Computed values

We ran vdW-DF-C09 on the (001) facet of LaYO₃ (space group C2/m) (thickness t = 17.2 Å) and found that its conduction band minimum below the vacuum level is 1.30 eV.

We ran SCAN on the (010) facet of orthorhombic MgSiN₂ (thickness t = 16.2 Å) and found that its conduction band minimum below the vacuum level is 2.27 eV.

We ran HSE on the (001) facet of rutile TiO₂ (space group P4₂/mnm) (thickness t = 4.4 Å) and found that its conduction band minimum below the vacuum level is 3.35 eV. Measurements on TiO2 (rutile, P42/mnm) find an electron affinity of 3.9 eV (approximate).

When a two-dimensional structure of CdI2-type GeI₂ (thickness 1 layer) is calculated with rev-vdW-DF2, the conduction band minimum below the vacuum level is 3.92 eV.

We ran HSE on the (010) facet of ScAlN₂ (space group Pmmn) (thickness t = 8.7 Å) and found that its conduction band minimum below the vacuum level is 2.26 eV.

We ran GGA-PBE on a two-dimensional structure of Hf₃SeS₅ and found that its conduction band minimum below the vacuum level is 5.07 eV.

We ran DFT-LDA on a two-dimensional structure of rucklidgeite (PbBi₂Te₄) (thickness 1 layer) and found that its conduction band minimum below the vacuum level is 4.59 eV.

We ran r2SCAN+rVV10 on a sheet of SnSSe (space group P3m1) (5 layers) (remark: doubtful) and found that its conduction band minimum below the vacuum level is 5.62 eV.

We ran r2SCAN+rVV10 on the (100) facet of SiSn (space group Ama2) (slab thickness 8.4 Å, H-passivated) and found that its conduction band minimum below the vacuum level is 3.53 eV.

When the (112̄0) facet of Mg₂STe (space group P3m1) (thickness t = 10.7 Å) is calculated with HSE, the conduction band minimum below the vacuum level is 2.93 eV.

We ran HSE on the (100) facet of BaAl₂Te₄ (space group I422) (thickness t = 12.7 Å) and found that its conduction band minimum below the vacuum level is 3.34 eV.

We ran GGA-PBE on the (112̄0) facet of SnSi₅ (space group P3m1) (slab thickness 4.0 Å, H-passivated) and found that its conduction band minimum below the vacuum level is 3.04 eV.

We ran HSE03 on the (100) facet of SrSnN₂ (space group P4/nmm) (thickness t = 6.0 Å) and found that its conduction band minimum below the vacuum level is 3.76 eV.

When the (112̄0) facet of alpha-LiAlO₂ (thickness t = 5.7 Å) is calculated with GGA-PBE, the conduction band minimum below the vacuum level is 2.49 eV.

We ran DFT-LDA on a two-dimensional structure of Sb₂Se₂Te (space group R3m) (2 ML) (remark: doubtful) and found that its conduction band minimum below the vacuum level is 4.58 eV.

We ran revPBE on the (112̄0) facet of Al₂PAs (space group R3m) (thickness t = 3.9 Å) and found that its conduction band minimum below the vacuum level is 3.64 eV.